First-principles data

Crystal  Symmetry  Method  Result
Sr₆IrN  C2/m  r2SCAN+rVV10  5d orbital population per Ir atom (occupied states) 9.0; normalized first moment of the occupied Ir 5d projected density of states about EF -1.68 eV; 2p orbital population per N atom (occupied states) 4.9; normalized first moment of the occupied N 2p projected density of states about EF -1.98 eV
Tl3SrNi2F9  P-3m1  r2SCAN+U  6s orbital population per Tl atom (occupied states) 1.9; occupied Tl 6s band center relative to the valence band maximum -2.17 eV; 6p orbital population per Tl atom (occupied states) 0.5; occupied Tl 6p band center relative to the valence band maximum -3.01 eV; 3d orbital population per Ni atom (occupied states) 8.1; occupied Ni 3d band center relative to the valence band maximum -1.91 eV
TaNi₉Sb₂  P4/mmm  r2SCAN meta-GGA  5d orbital population per Ta atom (occupied states) 4.1; normalized first moment of the occupied Ta 5d projected density of states about EF -3.82 eV; 3d orbital population per Ni atom (occupied states) 8.9; normalized first moment of the occupied Ni 3d projected density of states about EF -2.26 eV; 5s orbital population per Sb atom (occupied states) 1.6; normalized first moment of the occupied Sb 5s projected density of states about EF -11.12 eV
Y₂TiNi₃Ge₄  P-4m2  r2SCAN meta-GGA  4s orbital population per Ge atom (occupied states) 1.4; normalized first moment of the occupied Ge 4s projected density of states about EF -9.10 eV; 4p orbital population per Ge atom (occupied states) 3.1; normalized first moment of the occupied Ge 4p projected density of states about EF -3.32 eV